First-principles data

D022 HfGa3 (I4/mmm, No. 139), (100) single crystal, transport along [010], fully diffuse surface scattering (p = 0)
functional: r2SCAN + a Boltzmann size-effect model
remark: not checked against measurements; its bulk resistivity comes from a calculation that missed its lab check
295 K resistivity of a 5 nm-thick film: 31.2 micro-ohm cm
295 K resistivity of a 10 nm-thick film: 21.6 micro-ohm cm
295 K resistivity of a 20 nm-thick film: 16.2 micro-ohm cm

gas-phase reaction RhO2 → RhO + O
functional: rev-vdW-DF2//PBE0-D3(BJ)
remark: not checked against measurements
298 K enthalpy of reaction: 506.9 kJ mol⁻¹

scandium–tin neutral-atom pair in isolation, head-on impact, CM-frame energies, lowest electronic state obtained
functional: scalar-relativistic CCSD(T)
remark: not checked against measurements
apsis of the collision at 1000 eV: 0.606 Å
apsis of the collision at 3000 eV: 0.4157 Å

amorphous InGaZnO4, Ga atom (with a share of the trapped electrons; neighbours O at 1.85, 1.88 and 1.94 Å; nearest metal In at 2.69 Å; 3.0 Å from the defect) at interstitial H (charge -1; as a hydroxyl; nearest metals Ga at 2.4 Å, Zn at 2.7 Å, In at 2.7 Å, Ga at 2.9 Å and Ga at 3.0 Å)
functional: LAK on r2SCAN geometries
remark: such values missed their lab check; a learned potential made the glass; metals trap two of the electrons, and in HSE06 such forms are almost never as stable as charge +1; includes a lasting rearrangement of the glass
⁷¹Ga NMR quadrupolar coupling parameter C_Q: 20.2 MHz
EFG asymmetry parameter η: 0.44

hydroxyl-covered (0001) plane of α-phase Al2O3 with 15.3 × 10¹⁴ bridging OH groups per cm², ordered monolayer of the aminosilane C14H16F17NSi (O-H* + R-SiMe2(NMe2) → O-SiMe2R* + HNMe2, R = 1H,1H,2H,2H-perfluorodecyl), molecules packed at 2.04 per nm², 2 to a cell
functional: rev-vdW-DF2
remark: this kind of calculation missed its lab check; such changes were mostly too negative
work function shift ΔΦ on coating (vacuum-level step, excluding band bending): 0.99 eV

gaseous WBr, name: tungsten monobromide
functional: binary-encounter-Bethe (BEB) theory on Hartree-Fock orbitals with an ωB97M-V threshold
remark: not checked against measurements; its ionization threshold is unsure; Hartree-Fock's electronic state may differ from DFT's
Maxwellian-averaged ionization rate coefficient at an electron temperature of 2 eV: 7.3e-16 m³/s
Maxwellian-averaged ionization rate coefficient at an electron temperature of 3 eV: 4.6e-15 m³/s
Maxwellian-averaged ionization rate coefficient at an electron temperature of 5 eV: 2.4e-14 m³/s
Maxwellian-averaged ionization rate coefficient at an electron temperature of 10 eV: 9.6e-14 m³/s

TiO2:N,F (α-PbO2 type, 1 N_O + 1 F_O per 8 f.u.), lowest in energy of the arrangements tried, cell shape and volume relaxed
functional: HSE06 on r2SCAN+rVV10 geometries
remark: the same calculation in r2SCAN+rVV10 missed its lab check; these methods wrongly put other TiO2 phases below rutile; the α-PbO2-type cell's phonons weren't tested
energy difference ΔE relative to the rutile structure: 8.2 meV per formula unit

reaction SiHI2* → SiI2* + H* on Ru/Si-terminated CsCl-type RuSi(110)
functional: rev-vdW-DF2
remark: this method missed its lab check
E_a from the adsorbed reactant: 0.78 eV

Cu (111), bare, reaction Ru(EtCp)2 → Ru(EtCp)* + EtCp* (Ru(EtCp)2 = bis(ethylcyclopentadienyl)ruthenium) at a full inhibitor layer of 1-hexyne (bound by BuCCH → C6H9* + ½ H2; 6.1 per nm²), lateral cell area 1.48 nm², under 10 Pa of gas
functional: transition-state theory on rev-vdW-DF2//r2SCAN+rVV10
remark: not checked against measurements; a structure isn't fully relaxed; a surface atom is drawn up, over an unknown barrier; from a constrained structure, not a true saddle; its electronic state is in doubt; the final products' energy is unknown; with estimated vibrations
log10 of the net turnover frequency in s⁻¹ at 150 °C, neglecting competing reactions: -65.2
log10 of the net turnover frequency in s⁻¹ at 250 °C, neglecting competing reactions: -52.9
log10 of the net turnover frequency in s⁻¹ at 350 °C, neglecting competing reactions: -44.4

gaseous NbO(OMe)2, name: dimethoxooxoniobium
functional: binary-encounter-Bethe (BEB) theory on Hartree-Fock orbitals with an ωB97M-V threshold
remark: not checked against measurements; Hartree-Fock's electronic state may differ from DFT's
σ_ion (total, electron impact, 50 eV): 12.4 Å²
σ_ion (total, electron impact, 70 eV): 13.6 Å²
σ_ion (total, electron impact, 100 eV): 13.8 Å²
σ_ion (total, electron impact, 200 eV): 11.5 Å²
σ_ion (total, electron impact, 500 eV): 7.06 Å²
σ_ion (total, electron impact, 1000 eV): 4.36 Å²

electron-impact cracking of ZrCl(NH2) gas to ZrCl⁺ + NH2 + 2e⁻
functional: r2SCAN-D4//ωB97X-D3(BJ)
remark: not checked against measurements; a ground state's spin is unsure
thermodynamic threshold (T = 0 K): 10.94 eV

Mo(321) surface reaction C6H6* + O* → c-CCHCHCHCHCH* + OH*
functional: harmonic transition-state theory on rev-vdW-DF2
remark: this method missed its lab check on barriers
log10 of the forward rate coefficient in s⁻¹ per surface site at 200 °C, for unit coverages of the reactants: -1.0
log10 of the forward rate coefficient in s⁻¹ per surface site at 300 °C, for unit coverages of the reactants: 1.5
log10 of the forward rate coefficient in s⁻¹ per surface site at 400 °C, for unit coverages of the reactants: 3.3
log10(k_rev/s⁻¹) at 300 °C, per site at unit coverages: 6.0

monoclinic HfO2 (P21/c), Ba on Hf's site, net spin 1 μB at charge +1 and 0 μB at charge 0
functional: r2SCAN
remark: such energies were too low in their lab check
classical (Franck-Condon) emission energy for radiative electron capture at charge +1: 3.30 eV

Ca/Nb co-substituted Pca2₁ ZrO2 (Ca on 3.12% of cation sites, Nb on 6.25% of cation sites), stress-free, Zr29Nb2CaO64 SQS supercell, one configuration
functional: r2SCAN+rVV10
average Bader charge per Nb atom: 2.88 e
average Bader charge per Zr atom: 2.69 e
average Bader charge per Ca atom: 1.58 e
average Bader charge per O atom: -1.33 e

dissociation of adsorbed CH3OH into adsorbed CH3O and H on Mo/N-terminated β-Mo2N(001)
functional: harmonic transition-state theory on RPBE//rev-vdW-DF2
base-10 logarithm of the forward reaction rate constant in s⁻¹ at 200 °C: 7.3
base-10 logarithm of the forward reaction rate constant in s⁻¹ at 300 °C: 8.2
base-10 logarithm of the forward reaction rate constant in s⁻¹ at 400 °C: 8.9
log10(k_rev/s⁻¹) at 300 °C, per site at unit coverages: 1.7
reactive sticking coefficient at 300 °C (log10): -5.6

α-Ti (P63/mmc), N migration by the interstitial mechanism, path: the lowest for long-range travel
functional: PBEsol
activation energy for migration: 2.37 eV

bare Mo(110) vs. methylated a-SiO2 as a SiOCH model (2.8 nm⁻² Si-CH3, 1.4 nm⁻² OH), initial uptake of tricarbonyl(trimethylenemethane)ruthenium after the inhibitor bis(dimethylamino)dimethylsilane (100 Pa; a full layer wherever it stays), precursor supplied at 10 Pa
functional: transition-state theory on r2SCAN+rVV10 (no better than guessing on published processes)
remark: this method missed its lab check on sticking probabilities; first steps on ideal surfaces, not a film's selectivity; one patch of a glass that a learned potential made; the limits are for a further step that takes 1 s or no time; the slab may have a lower form; this approach missed its lab check on selectivity; uptake on Mo(110) may be too high; uptake on SiOCH may be too high
lower limit of log10 of the uptake-rate ratio Mo(110)/SiOCH at 150 °C: 20.5
maximum log10 ratio of uptake rates, Mo(110) over SiOCH, at 150 °C (upper bound): 21.8

gaseous Si(SiH3)Cl3⁻, doublet, anion of: trichloro(silyl)silane
functional: ωB97X-D3(BJ)
zero-point energy: 0.794 eV
ω_min (harmonic): 72 1/cm
harmonic wavenumber of the highest-frequency mode: 2202 1/cm

AlCl2F* → AlCl2* + F* on the Al-terminated Al3Ta(110) surface
functional: harmonic transition-state theory on optB88-vdW//rev-vdW-DF2
remark: the same calculation in rev-vdW-DF2 missed its lab check on barriers
base-10 logarithm of the forward reaction rate constant in s⁻¹ at 200 °C: 5.8
base-10 logarithm of the forward reaction rate constant in s⁻¹ at 300 °C: 7.2
base-10 logarithm of the forward reaction rate constant in s⁻¹ at 400 °C: 8.1
log10(k_rev/s⁻¹) at 300 °C, per site at unit coverages: 13.0
reactive sticking coefficient at 300 °C (log10): 0.0

gas-phase reaction SiH2(NHtBu)2 + H2O → SiH2(NHtBu)(OH) + tBuNH2
functional: ωB97M(2)//PBE0-D3(BJ)
remark: not checked against measurements
molar enthalpy of reaction, Δ_rH_m, at 298 K: -41.4 kJ mol⁻¹

gas-phase reaction GaCl3(py) → GaCl3 + pyridine, py: pyridine
functional: a collision-limit estimate on ωB97M(2)//PBE0-D3(BJ)
remark: not checked against measurements
upper limit of log10 k∞ (k∞ in s⁻¹) at 200 °C: 1.5
upper limit of log10 k∞ (k∞ in s⁻¹) at 300 °C: 4.4
upper limit of log10 k∞ (k∞ in s⁻¹) at 400 °C: 6.4

*CHNH → *CNH + *H on t-WSi2(112) (tetragonal phase, Si-terminated)
functional: rev-vdW-DF2
remark: the surface itself rearranges; the barrier may be too low, as DFT didn't follow the whole path
length of the breaking C-H bond in the transition state: 1.66 Å
TS imaginary mode frequency with a frozen slab (absolute value): 750 1/cm
transition-state net Bader charge of the adsorbate: -1.83 e
zero-point vibrational energy correction to the forward reaction barrier: -0.16 eV

hydrolysis of the Si-Si bond in SiHF2-SiH3 (a cluster model of silicon) in aqueous solution, associative route in pure H₂O, 3 explicit waters in addition to the reactants
functional: ωB97M-V/SMD//B3LYP-D4
remark: this method missed its lab check
ΔE_el(separated reactants → reactant complex): -26.1 kJ mol⁻¹
electronic energy of the first transition state (Si–O bond formation with 2 hydrogen transfers) with respect to the isolated reactants: 1.5 kJ mol⁻¹
E_elec rel. to isolated reactants (INT, adduct): -27.4 kJ mol⁻¹
electronic energy of the second transition state relative to the separated reactants (Si-Si breaks and 3 H transfers): 41.5 kJ/mol
electronic energy of the product complex relative to the isolated reactants: -141.0 kJ mol⁻¹

hydroxylated α-quartz SiO2(0001) (9.7 geminal silanols/nm²), ordered monolayer of the silanetriol C6H8O3Si (O-H* + R-Si(OH)3 → O-Si(OH)2R* + H2O, R = phenyl)
functional: r2SCAN+rVV10 on rev-vdW-DF2 geometries
remark: this kind of calculation missed its lab check; the silanes aren't cross-linked; at one density or more, includes a rearrangement of the surface
grafting density that minimizes the energy per molecule (candidates 3.25 and 4.87): 4.87 molecules/nm²